Computed values

Within DD-RSH-CAM, silver at an interstitial site (Ag$_{\mathrm{i}}$) in wurtzite zinc oxide [#186] is found to have a distance from the Ag atom to its nearest neighbour, O (charge +2) of 2.10 Å and a distance from the Ag atom to its nearest neighbour, O (charge +1) of 2.13 Å.

Silver at an interstitial site (Ag$_{\mathrm{i}}$) in polar orthorhombic zirconium dioxide was studied in DD-RSH-CAM (remark: this charge state isn't settled), where its distance from the Ag atom to its nearest neighbour, O (charge -2) equals 2.27 Å and its distance from the Ag atom to its nearest neighbour, O (charge -3) equals 2.22 Å.

Silver at an interstitial site (Ag$_{\mathrm{i}}$) in hexagonal lanthana was studied in HSE06 hybrid DFT, where its distance from the Ag atom to its nearest neighbour, O (charge +3) equals 2.26 Å, its distance from the Ag atom to its nearest neighbour, O (charge +2) equals 2.24 Å, its distance from the Ag atom to its nearest neighbour, O (charge +1) equals 2.43 Å and its distance from the Ag atom to its nearest neighbour, O (charge -1) equals 2.53 Å.

A substitutional silver impurity at the tin site (AgSn) in romarchite (tin monoxide) was studied in r²SCAN+rVV10, where its distance from the Ag atom to its nearest neighbour, O (charge -1) equals 2.49 Å and its displacement of the Ag atom from the lattice site (charge -1) equals 0.35 Å.